Computed values

| compound | symmetry | system | functional | e²qQ/h for ⁶⁹Ga [MHz] | site spin magnetisation (Voronoi-cell integration) [electrons] |
|---|---|---|---|---|---|
| wurtzite GaN | P63mc, #186 | Ru_Ga, charge +2, spin 1/2, about Cs symmetry, nucleus: Ga with 4 N at 1.92 to 2.05 Å, 3.24 Å from the atom with the most spin, mean of 2 alike | PBEsol on HSE06 geometries | 30.8 | 0.012 |